Computed values

dielectric-dependent range-separated hybrid r²SCAN predicts that adjacent oxygen substituents on two selenium sites of the same plane in free-standing monolayer 2H-MoSe2 has a thermodynamically stable charge state with the Fermi level at mid-gap of 0.00 e and an only thermodynamically stable charge state of 0.00 e.

rev-vdW-DF2 predicts that aluminum adatom on a single layer of SnO in vacuum, with no substrate has a thermodynamically stable charge state with the Fermi level at mid-gap of 0.00 e.